Simulation summary

orthorhombic LaCoSn₂ [Pnma]; DFT (r2SCAN); mean La Bader volume: 23.9 Å³; mean Co Bader volume: 16.8 Å³; mean Sn Bader volume: 28.4 Å³
rhombohedral YNb₆Cl₁₈ [R3̄]; r2SCAN+rVV10; mean Y Bader volume: 14.0 Å³; mean Nb Bader volume: 13.6 Å³; mean Cl Bader volume: 27.5 Å³
tetragonal Ca₃MgAu₄ [P4/mmm]; DFT (r2SCAN); mean Ca Bader volume: 13.5 Å³; mean Mg Bader volume: 6.4 Å³; mean Au Bader volume: 32.2 Å³
monoclinic Pb₂OsO₅(OH) [Cm]; DFT (r2SCAN); mean Pb Bader volume: 21.2 Å³; mean Os Bader volume: 9.8 Å³; mean O Bader volume: 13.9 Å³; mean H Bader volume: 2.0 Å³
orthorhombic VNi [Pmma]; DFT (r2SCAN); mean V Bader volume: 10.2 Å³; mean Ni Bader volume: 13.4 Å³
triclinic Pd₄Cu₂Al [P1]; DFT (r2SCAN); mean Pd Bader volume: 16.6 Å³; mean Cu Bader volume: 11.8 Å³; mean Al Bader volume: 6.7 Å³
Ruddlesden-Popper Sr₃Fe₂O₇; r2SCAN+U; mean Sr Bader volume: 15.7 Å³; mean Fe Bader volume: 6.7 Å³; mean O Bader volume: 12.7 Å³
orthorhombic CoPdPt₁₄ [Amm2]; DFT (r2SCAN); mean Co Bader volume: 10.1 Å³; mean Pd Bader volume: 13.8 Å³; mean Pt Bader volume: 15.6 Å³
cubic PdAgZn₄ [F4̄3m]; DFT (r2SCAN); mean Pd Bader volume: 18.6 Å³; mean Ag Bader volume: 17.3 Å³; mean Zn Bader volume: 12.6 Å³
BaAgZn [P-6m2]; DFT (r2SCAN); mean Ba Bader volume: 29.6 Å³; mean Ag Bader volume: 31.3 Å³; mean Zn Bader volume: 26.0 Å³
orthorhombic SrAcPd₂ [Amm2]; DFT (r2SCAN); mean Sr Bader volume: 20.1 Å³; mean Ac Bader volume: 28.4 Å³; mean Pd Bader volume: 31.2 Å³
monoclinic C₁₂H₁₄Cl₂N₄Pd₂ [P2₁/c]; r2SCAN+rVV10; mean Pd Bader volume: 18.9 Å³; mean C Bader volume: 10.3 Å³; mean N Bader volume: 12.0 Å³; mean H Bader volume: 5.0 Å³; mean Cl Bader volume: 31.4 Å³
orthorhombic Sr₃Rh₈B₆ [Fmmm]; DFT (r2SCAN); mean Sr Bader volume: 16.3 Å³; mean Rh Bader volume: 17.1 Å³; mean B Bader volume: 8.7 Å³
Rb2O2 [Cmce]; DFT (r2SCAN); mean Rb Bader volume: 26.2 Å³; mean O Bader volume: 16.5 Å³
Ca3Rh8In [R3m]; DFT (r2SCAN); mean Ca Bader volume: 12.3 Å³; mean Rh Bader volume: 18.9 Å³; mean In Bader volume: 18.2 Å³
trigonal K₃NaAg₂H₆ [P3̄m1]; DFT (r2SCAN); mean K Bader volume: 23.5 Å³; mean Na Bader volume: 10.4 Å³; mean Ag Bader volume: 33.5 Å³; mean H Bader volume: 13.7 Å³
tetragonal BaIrSi [P4/nmm]; r2SCAN+rVV10; mean Ba Bader volume: 38.9 Å³; mean Ir Bader volume: 22.6 Å³; mean Si Bader volume: 21.3 Å³
monoclinic YZnInTe₃ [P2₁/m]; r2SCAN+rVV10; mean Y Bader volume: 16.4 Å³; mean Zn Bader volume: 15.8 Å³; mean In Bader volume: 29.7 Å³; mean Te Bader volume: 42.7 Å³
Au2GeS3 [Cmc21]; r2SCAN+rVV10; mean Au Bader volume: 25.0 Å³; mean Ge Bader volume: 13.1 Å³; mean S Bader volume: 25.1 Å³
tetragonal BaZn₂Ga₂ [I4/mmm]; DFT (r2SCAN); mean Ba Bader volume: 26.2 Å³; mean Zn Bader volume: 20.2 Å³; mean Ga Bader volume: 21.8 Å³
triclinic C₁₀H₁₀BrNO₃S [P1̄]; r2SCAN+rVV10; mean C Bader volume: 9.5 Å³; mean H Bader volume: 5.9 Å³; mean O Bader volume: 18.6 Å³; mean N Bader volume: 11.5 Å³; mean S Bader volume: 5.7 Å³; mean Br Bader volume: 35.9 Å³
triclinic C₂₀H₁₅N₃O₂ [P1̄]; r2SCAN+rVV10; mean C Bader volume: 10.1 Å³; mean H Bader volume: 6.2 Å³; mean O Bader volume: 15.2 Å³; mean N Bader volume: 14.9 Å³
monoclinic La₈CoNi₂Rh [P2/m]; DFT (r2SCAN); mean La Bader volume: 30.6 Å³; mean Co Bader volume: 27.8 Å³; mean Ni Bader volume: 30.6 Å³; mean Rh Bader volume: 35.4 Å³
orthorhombic Sr₂PrCu₂GaO₇ [Ima2]; r2SCAN+U; mean Sr Bader volume: 16.5 Å³; mean Pr Bader volume: 16.0 Å³; mean Cu Bader volume: 10.0 Å³; mean Ga Bader volume: 9.6 Å³; mean O Bader volume: 13.7 Å³